DFT results

| Formula | System | Method | Remark | Result |
|---|---|---|---|---|
| vacancy-compensated Hf-doped rocksalt Al0.75Sc0.25N (Hf on 18.8% and vacancies on 6.25% of all cation sites) | no applied stress, one SQS realization with cell contents Al24Sc12Hf9N48 | r2SCAN+rVV10 | - | mean atomic charge of Sc from Bader analysis 1.89 e; mean atomic charge of Al from Bader analysis 2.52 e; mean atomic charge of Hf from Bader analysis 2.37 e; mean atomic charge of N from Bader analysis -2.18 e |
| Sc-doped monoclinic HfO2 (P21/c) with Sc on 18.8% of cation sites and charge-compensating vacancies on 4.69% of O sites | no applied stress, one SQS realization with cell contents Hf26Sc6O61 | r2SCAN+rVV10 | - | mean atomic charge of Sc from Bader analysis 2.11 e; mean atomic charge of Hf from Bader analysis 2.71 e; mean atomic charge of O from Bader analysis -1.36 e |
| tetragonal P42/nmc Hf0.5Zr0.5O2 with Sc substituting 12.5% of the cation sites and charge-compensating vacancies on 3.12% of the O sites | no applied stress, one SQS realization with cell contents Hf14Zr14Sc4O62 | r2SCAN+rVV10 | - | mean atomic charge of Sc from Bader analysis 2.12 e; mean atomic charge of Hf from Bader analysis 2.74 e; mean atomic charge of Zr from Bader analysis 2.69 e; mean atomic charge of O from Bader analysis -1.36 e |
| Pca21-phase HfO2 with scandium on 6.25% of its cation sites, 1.56% of its O sites vacant to compensate and a further 1.56% vacant without compensation | no applied stress, one SQS realization with cell contents Hf30Sc2O62 | r2SCAN+rVV10 | - | mean atomic charge of Sc from Bader analysis 2.11 e; mean atomic charge of Hf from Bader analysis 2.69 e; mean atomic charge of O from Bader analysis -1.37 e |
| w-GaN:Sc with Sc at 50% of cation sites, filling adjacent (0001) cation layers successively | fully relaxed Ga24Sc24N48 supercell | r2SCAN+rVV10 | - | mean atomic charge of Sc from Bader analysis 1.86 e; mean atomic charge of Ga from Bader analysis 1.63 e; mean atomic charge of N from Bader analysis -1.75 e |
| antipolar orthorhombic (Pbca) Hf0.5Zr0.5O2 with Sc on 6.25% of the cation sites and compensating vacancies on 1.56% of the O sites | clamped to the polar phase's (111) plane at -3% biaxial strain, in its own lowest orientation, one quasi-random Hf15Zr15Sc2O63 cell | r2SCAN+rVV10 | - | mean atomic charge of Sc from Bader analysis 2.10 e; mean atomic charge of Hf from Bader analysis 2.72 e; mean atomic charge of Zr from Bader analysis 2.68 e; mean atomic charge of O from Bader analysis -1.35 e |
| polar o-HfO2 with 6.25% of the cations replaced by Sc and 1.56% of the O sites left vacant as compensation | film orientation (001), -3% biaxial strain, Hf30Sc2O63 simulation cell, one quasi-random structure | r2SCAN+rVV10 | - | mean atomic charge of Sc from Bader analysis 2.10 e; mean atomic charge of Hf from Bader analysis 2.72 e; mean atomic charge of O from Bader analysis -1.36 e |
| w-AlN:Sc with Sc at 41.7% of cation sites, filling adjacent (0001) cation layers successively | fully relaxed Al28Sc20N48 supercell | r2SCAN+rVV10 | - | mean atomic charge of Sc from Bader analysis 1.85 e; mean atomic charge of Al from Bader analysis 2.49 e; mean atomic charge of N from Bader analysis -2.22 e |
| tetragonal (P42/nmc) HfO2 with Sc on 12.5% of the cation sites and Ta on 12.5% of the cation sites | stress-free, one quasi-random Hf24Sc4Ta4O64 cell | r2SCAN+rVV10 | the tetragonal cell is distorted, and is tetragonal only on average | mean atomic charge of Sc from Bader analysis 2.13 e; mean atomic charge of Hf from Bader analysis 2.74 e; mean atomic charge of Ta from Bader analysis 3.03 e; mean atomic charge of O from Bader analysis -1.35 e |
| tetragonal polymorph of Hf0.5Zr0.5O2 (P42/nmc) with 12.5% of its cation sites taken by Sc and 12.5% by Ta | no applied stress, one SQS realization with cell contents Hf12Zr12Sc4Ta4O64 | r2SCAN+rVV10 | - | mean atomic charge of Sc from Bader analysis 2.14 e; mean atomic charge of Hf from Bader analysis 2.74 e; mean atomic charge of Zr from Bader analysis 2.69 e; mean atomic charge of Ta from Bader analysis 3.02 e; mean atomic charge of O from Bader analysis -1.34 e |
| tetragonal polymorph of ZrO2 (P42/nmc) with 12.5% of its cation sites taken by Sc and 12.5% by Nb | no applied stress, one SQS realization with cell contents Zr24Sc4Nb4O64 | r2SCAN+rVV10 | - | mean atomic charge of Sc from Bader analysis 2.14 e; mean atomic charge of Zr from Bader analysis 2.70 e; mean atomic charge of Nb from Bader analysis 2.85 e; mean atomic charge of O from Bader analysis -1.32 e |
| Sc-doped monoclinic ZrO2 (P21/c) with Sc on 6.25% of cation sites and charge-compensating vacancies on 1.56% of O sites | polar-phase (001) in-plane lattice, ε_∥ = +1%, this phase in its lowest-energy epitaxial orientation, single quasirandom Zr30Sc2O63 supercell | r2SCAN+rVV10 | - | mean atomic charge of Sc from Bader analysis 2.12 e; mean atomic charge of Zr from Bader analysis 2.68 e; mean atomic charge of O from Bader analysis -1.34 e |
| Sc-doped orthorhombic Pbcn HfO2 with 12.5% of cation sites doped and charge-compensating O vacancies on 3.12% of O sites | no applied stress, one SQS realization with cell contents Hf28Sc4O62 | r2SCAN+rVV10 | - | mean atomic charge of Sc from Bader analysis 2.11 e; mean atomic charge of Hf from Bader analysis 2.73 e; mean atomic charge of O from Bader analysis -1.37 e |
| (Sc, F)-codoped Pbcn HfO2 with 12.5% of the cations replaced by Sc and 6.25% of the anions by F | no applied stress, one SQS realization with cell contents Hf28Sc4O60F4 | r2SCAN+rVV10 | - | mean atomic charge of Sc from Bader analysis 2.15 e; mean atomic charge of Hf from Bader analysis 2.74 e; mean atomic charge of O from Bader analysis -1.37 e; mean atomic charge of F from Bader analysis -0.82 e |